Task: estimate the r²SCAN+rVV10 result for MgNi2Bi4 [Fmmm].
Answer: density 9.50 g/cm³, energy above competing phases 12 meV/atom, cohesive energy 3.22 eV/atom and states at Fermi level 0.51 per eV per atom

Q: What does r2SCAN give for tetragonal inverse spinel SnMg2O4?
A: The density is 4.76 g/cm³, the energy above competing phases is -11 meV/atom and the cohesive energy is 5.09 eV/atom.
Experimentally, SnMg2O4 (Fd-3m) has a density of 4.74 g/cm³.